Crystal	Case	Theory	Remark	Molecular adsorption energy (negative if bound) [eV]
a-SiO₂ (4.1 OH/nm²)	MoCl5 adsorbed on a full inhibitor layer of butanoic acid (bound by nPrCOOH + OH* → C4H7O2* + H2O; 3.4 per nm²), less one molecule per cell,, supercell area of 1.45 nm²	optB88-vdW//r2SCAN+rVV10	not checked against measurements; one patch of a glass that a learned potential made; the slab has a lower form	-1.33
clean Ru(0001) surface	(2,4-dimethylpentadienyl)(ethylcyclopentadienyl)ruthenium adsorbed on a full inhibitor layer of bis(dimethylamino)dimethylsilane (bound by SiMe2(NMe2)2 → SiC6H17N2* + ½ H2; 1.9 per nm²), less one molecule per cell,, supercell area of 1.57 nm²	optB88-vdW//r2SCAN+rVV10	not checked against measurements	-1.39
non-crystalline Si₃N₄ with 4.3 surface NH₂ and 4.3 surface NH per square nanometer	tetrakis(dimethylamido)titanium adsorbed, supercell area of 1.16 nm²	optB88-vdW//r2SCAN+rVV10	not checked against measurements; one patch of a glass that a learned potential made; the slab has a lower form	-1.13
clean W(110) surface	MoO2Cl2 adsorbed on a full inhibitor layer of trimethoxy(propyl)silane (bound by Si(nPr)(OMe)3 → SiC5H13O2* + CH2O* + ½ H2; 2.0 per nm²), supercell area of 1.48 nm²	r2SCAN+rVV10	not checked against measurements; the adsorbed precursor is ionized, so this holds only at about one per cell; the reference layer relaxed to a lower form	-1.24